Computed values

According to RPBE-D3//r2SCAN+rVV10, EtCOOH adsorbed on amorphous SiO2 with 4.1 Si-CH3 per nm² (0.69 intact molecules per nm²) (remark: not checked against measurements; one small patch, and a learned potential made the glass; at best metastable, as a reacted form is lower in r2SCAN+rVV10) has an adsorption energy (negative if bound) of -0.50 eV.